{"formula": "gas-phase reaction H2O + Si(OCH3)(OSiH3)3 → Si(OH)(OSiH3)3 + CH3OH", "case": "second reactant: a molecular model of a methoxy group; surface modeled: silica", "xc": "ωB97M-V//ωB97X-D3(BJ)", "remark": "not checked against measurements", "activation enthalpy at 298 K relative to the separated reactants on the singlet surface [kJ/mol]": 275.0}
{"formula": "gas-phase reaction As(NiPr2)3 → AsH(NiPr2)2 + iPrN=CMe2", "xc": "PBE0-D3(BJ)", "remark": "not checked against measurements", "single-step enthalpy barrier at 298 K [kJ/mol]": 252.1, "entropy of activation at 298 K and 1 bar (one step) [J/(mol K)]": 10}
{"formula": "exchange reaction TaF5(g) + SiCl4(g) → TaClF4(g) + SiCl3F(g)", "xc": "CCSD(T)//ωB97X-D3(BJ)", "remark": "not checked against measurements; its basis overbinds saddles with such heavy atoms, so the barrier is probably too low", "activation enthalpy at 298 K relative to the separated reactants on the singlet surface [kJ/mol]": 53.5}
{"formula": "gas-phase proton-transfer reaction PtCl2(CO)2 + HI → PtClI(CO)2 + HCl", "xc": "r2SCAN-D4//ωB97X-D3(BJ)", "remark": "the same calculation in ωB97M-V missed its lab check on activation energies", "activation enthalpy at 298 K relative to the separated reactants on the singlet surface [kJ/mol]": 34.8}
{"formula": "gas-phase reaction GaMe2(NEt2) → GaHMe2 + EtN=CHMe", "xc": "CCSD(T)//PBE0-D3(BJ)", "remark": "not checked against measurements", "single-step enthalpy barrier at 298 K [kJ/mol]": 149.7}
{"formula": "gas-phase reaction Zr(NMe2)3(NEtMe) → ZrH(NMe2)3 + MeN=CHMe", "xc": "r2SCAN-D4//PBE0-D3(BJ)", "remark": "not checked against measurements; the saddle lies below the separated products", "single-step enthalpy barrier at 298 K [kJ/mol]": 155.7}
{"formula": "gas-phase protolysis Ir(Me-amd)(CO)2 + N2H4 → Ir(NH2NH)(CO)2 + HMe-amd", "case": "HMe-amd: N,N'-dimethylacetamidine, Me-amd: N,N'-dimethylacetamidinate", "xc": "ωB97M-V//ωB97X-D3(BJ)", "remark": "this method missed its lab check on activation energies; the saddle lies below the separated products", "activation enthalpy at 298 K relative to the separated reactants on the singlet surface [kJ/mol]": -17.5}
{"formula": "the gas-phase reaction Y(OEt)3 + H2O → Y(OH)(OEt)2 + EtOH", "xc": "ωB97M(2)//PBE0-D3(BJ)", "remark": "not checked against measurements; the saddle lies below the separated products; the reactants first form a complex; the barrier from the reactants' complex may be much higher", "apparent enthalpy barrier of the single step at 298 K, relative to infinitely separated reactants [kJ/mol]": -76.3}
{"formula": "gas-phase reaction Si(CH3)3(NHSi(CH3)3) + cyclo[NHSiH2NHSiH2] → Si(CH3)3(cyclo[NSiH2NHSiH2]) + Si(CH3)3(NH2)", "case": "second reactant: a molecular model of a silazane ring of two Si; surface modeled: silicon nitride", "xc": "r2SCAN-D4//ωB97X-D3(BJ)", "remark": "not checked against measurements; a structure keeps a stray imaginary mode", "activation enthalpy at 298 K relative to the separated reactants on the singlet surface [kJ/mol]": 133.5}
{"formula": "gas-phase reaction Sb(NEt2)3 → Sb(NHEt)(NEt2)2 + C2H4", "xc": "CCSD(T)//PBE0-D3(BJ)", "remark": "not checked against measurements", "single-step enthalpy barrier at 298 K [kJ/mol]": 258.2}
{"formula": "the gas-phase reaction Si(OCH3)3(CH2CH2CH3) + cyclo[NHSiH2NHSiH2] → Si(OCH3)2(CH2CH2CH3)(cyclo[NSiH2NHSiH2]) + CH3OH", "case": "second reactant: a molecular model of a silazane ring of two Si; surface modeled: silicon nitride", "xc": "PW6B95-D3(BJ)//ωB97X-D3(BJ)", "remark": "not checked against measurements; a structure keeps a stray imaginary mode", "activation enthalpy at 298 K relative to the separated reactants on the singlet surface [kJ/mol]": 111.0}
{"formula": "gas-phase reaction Mg(OtBu)2 → Mg(OH)(OtBu) + Me2C=CH2", "xc": "r2SCAN-D4//PBE0-D3(BJ)", "remark": "not checked against measurements", "single-step enthalpy barrier at 298 K [kJ/mol]": 246.5}
{"formula": "gas-phase reaction SiMe3(NC4H8) + NH3 → SiMe3(NH2) + pyrrolidine", "case": "NC4H8: pyrrolidino", "xc": "CCSD(T)//PBE0-D3(BJ)", "remark": "not checked against measurements; the barrier from the reactants' complex may be much higher", "apparent enthalpy barrier of the single step at 298 K, relative to infinitely separated reactants [kJ/mol]": 132.2}
{"formula": "gas-phase reaction W(NtBu)2(OiPr)2 → W(NtBu)2H(OiPr) + Me2CO", "xc": "r2SCAN-D4//PBE0-D3(BJ)", "remark": "not checked against measurements", "single-step enthalpy barrier at 298 K [kJ/mol]": 152.8}
{"formula": "gas-phase proton-transfer reaction MoO2F2 + HCl → MoO2ClF + HF", "xc": "PBE0-D3(BJ)//ωB97X-D3(BJ)", "remark": "the same calculation in ωB97M-V missed its lab check on activation energies", "activation enthalpy at 298 K relative to the separated reactants on the singlet surface [kJ/mol]": 31.3}
{"formula": "gas-phase protolysis Rh(acac)3 + CH3OH → Rh(CH3O)(acac)2 + Hacac", "case": "Hacac: acetylacetone (enol), acac: acetylacetonate", "xc": "ωB97M-V//ωB97X-D3(BJ)", "remark": "this method missed its lab check on activation energies; the saddle lies below the separated products", "activation enthalpy at 298 K relative to the separated reactants on the singlet surface [kJ/mol]": 68.1}